Computed values

formula; space group; system; theory; remark; result
aniline adsorbed on AlN(0001), with three F for every four top Al atoms; -; coverage 1.00 per nm², intact; rev-vdW-DF2//r2SCAN+rVV10; "not checked against measurements; the slab has an unscreened polarization field; a bond of the surface opens"; adsorbate binding energy Eb (more negative = stronger binding) -3.10 eV
monoclinic ZrO2; P2_1/c; Ta_Zr defect, charge 0, spin 1/2, about C1 symmetry, nucleus: O with 1 Ta at 2.12 Å and 3 Zr at 2.16 to 2.27 Å, 2.12 Å from the atom with the most spin; PBEsol on HSE06 geometries; -; "¹⁷O hyperfine coupling (Axx + Ayy + Azz)/3 1.44 MHz; ¹⁷O dipolar hyperfine coupling T (A∥ = a_iso + 2T) -2.75 MHz; site spin magnetisation (Voronoi-cell integration) 0.031 electrons"
SiH2(NEt2)2 adsorbed on bare Ti(0001); -; coverage 0.64 per nm², reacted: split into SiC8H20N2 (on Ti) and 2 × H (on Ti), 1 Si-H and 1 C-H bonds opened; r2SCAN+rVV10; "this method missed its lab check; the slab's magnetism is unchecked; the slab's magnetism is probably much exaggerated"; adsorption energy with surface reaction, referenced to the gas-phase molecule (exothermic negative) -4.65 eV
pristine GaN (10-10) facet; -; "surface Ga atom (bonded to 3 N, and to Cl of the adsorbate; 0.2 Å below the adsorbate-free surface's top heavy atom; one of 2 alike) beside reacted SiHCl3 (split into Cl2HSi (on Ga and N) and Cl (on Ga)), adsorbate coverage of 1.01 per nm²"; r2SCAN+rVV10; other products may be lower; "minimum Ga–N bond length 1.81 Å; longest Ga–N bond length 1.92 Å; Ga–Cl bond length to the adsorbate 2.42 Å"
aqueous [Zr(C2O4)2(OH)(H2O)3]⁻; -; "dodecahedral, singlet, ligand bound by 4 carboxyl O; ligand, in any protonation state: oxalate"; B3LYP-D4/C-PCM with no outer waters; -; largest harmonic wavenumber 3827 1/cm
reaction Ir(hfac)(CO)2* + H* → Ir(CO)2* + Hhfac* on Ir(211) precovered with 5.5 H per nm²; -; 1.82 nm² cell, Hhfac: hexafluoroacetylacetone (enol), hfac: hexafluoroacetylacetonate; rev-vdW-DF2; "this method missed its lab check on clean surfaces' barriers; the clean surface's value is doubtful; the clean surface's cell may differ in width"; ETS(covered) − ETS(clean), both relative to the gas phase 1.10 eV
Ta2O5 (amorphous); -; one Ne atom, at one cell's bottleneck, in a ring of 5 Ta and 5 O atoms, centred 1.79 Å from the nearest atom of the undisturbed glass, closest contact Ne to O 2.19 Å, at the transition state; r2SCAN+rVV10; a learned potential made the glass; "Bader effective charge of neon -0.06 e; largest shift in position of a host atom 0.42 Å; deformation energy of the glass 0.66 eV"
dissociation of adsorbed SiCl4 into SiCl3* and Cl* on Si-terminated TiSi2(111) (C54 structure) bearing 10.3 Cl atoms per nm²; -; supercell area of 1.36 nm²; rev-vdW-DF2; "the layer has a lower arrangement that the search missed; the barrier may be too high, as the path starts above the reactants' lowest state; the surface itself rearranges; counts from the reactant's rearranged layer; the top may be too high, as its layer is in a higher form than the reactant's; may include a further rebuilding of the surface; the barrier may be too low, as DFT didn't follow the whole path"; "silicon-chlorine distance in the activated complex (bond being broken) 2.85 Å; absolute value of the transition-state imaginary frequency, frozen slab 53 1/cm; net Bader charge of the adsorbate at the transition state -0.55 e; E_ZPE(TS) − E_ZPE(IS) -0.04 eV"
H interstitial defect in amorphous InGaZnO4, cooling rate = 270 K/ps; -; structure 3, 168 atoms per cell; DD-PBE0 + transition-state theory with r2SCAN prefactors; "a learned potential made the glass; the activation energy is too high, to judge by measurements"; log₁₀(D₀ / cm² s⁻¹) for charge state +1, 100–400 °C -0.9
gas-phase dissociative electron attachment e⁻ + SbCl2(OiPr) → SbCl2⁻ + OiPr; -; -; r2SCAN-D4//ωB97X-D3(BJ); "not checked against measurements; a ground state's spin is unsure"; thermochemical threshold at 0 K 1.30 eV
surface reaction Ta((CH3)3CNH2)(NH)(ads) → Ta(NH)(ads) + (CH3)3CNH2(ads) on N-terminated ε-TaN(10-11); -; -; harmonic transition-state theory on optB88-vdW//rev-vdW-DF2; the same calculation in rev-vdW-DF2 missed its lab check on barriers; "lg(k_fwd/s⁻¹) at 200 °C 1.4; lg(k_fwd/s⁻¹) at 300 °C 3.6; lg(k_fwd/s⁻¹) at 400 °C 5.1; log10 of the reverse rate constant in s⁻¹ at 300 °C, per site at unit coverages 1.5"
gaseous AlCl3(NMe3); -; name: trichloro(trimethylamine)aluminium; binary-encounter-Bethe (BEB) theory on G0W0 levels//ωB97X-D3(BJ); not checked against measurements; "100 eV total electron ionisation (EI) cross-section 22.8 Å²; 200 eV total electron ionisation (EI) cross-section 17.7 Å²; 500 eV total electron ionisation (EI) cross-section 10.2 Å²; 1000 eV total electron ionisation (EI) cross-section 6.12 Å²"
parallel bilayer of H-WTe2 on PtS2 in AbC CaC stacking; -; stacking listed bottom to top, anions in uppercase, layers strained to a common in-plane lattice constant; optB86b-vdW; not checked against measurements; Δφ (electrostatic potential in vacuum, above minus below) 178.5 mV
P63mc GaN containing 2.7×10²¹ cm⁻³ of Ti_Ga substitutional defects (6.25% of Ga sites); -; supercell with periodic neutral dopants, lattice constants from r2SCAN for the undoped host, m site, no spin-orbit; r²SCAN; "the same calculation in HSE06 missed its lab check; another form is close in energy, and other methods may prefer it; dopant states pin the Fermi level, so the carrier count is an estimate"; "increase in the optical gap ΔEg,opt (undoped host, rigid bands, equal electron density) 0.716 eV; electron effective mass from the plasma frequency (undoped host, rigid bands, same n) 0.301 mₑ; unscreened ħω_p (undoped host, rigid bands, same electron concentration) 1.12 eV"
non-crystalline In-Ga oxide of metal composition In:Ga = 1:2; -; In atom (bonded to 6 O at 2.10 to 2.33 Å), quenched structure 4, no defects; HSE06 on r2SCAN geometries; "such values missed their lab check, which had only other elements; a learned potential made the glass"; ¹¹⁵In quadrupolar coupling constant C_Q -162 MHz
gas-phase dissociative ionization e⁻ + PtMe2(PMe3) → PtMe2 + PMe3⁺ + 2 e⁻; -; -; r2SCAN-D4//ωB97X-D3(BJ); not checked against measurements; thermochemical threshold at 0 K 9.32 eV